Compound & Case & Theory & Work function [eV] \\
\hline
CrGeTe3 & sheet, -2.4% biaxial strain in its plane & PBEsol & 4.54 \\
molybdenum ditelluride (MoTe₂) & two-dimensional (2D) nanosheet & PBE & 4.43 \\